First-principles data

near-interface Ga vacancy, Si3N4 on the polar faces of Al0.25Ga0.75N, site 0.7 Å inside Al0.25Ga0.75N from interface 1, where the metal face (0001) of Al0.25Ga0.75N meets Si3N4, with 4 N nearest neighbours
functional: TASK
remark: one site in one model; the same calculation in HSE06 missed its lab check
-1/-2 trap level above the Al0.25Ga0.75N valence band edge: 1.80 eV
-2/-3 trap level above the Al0.25Ga0.75N valence band edge: 2.35 eV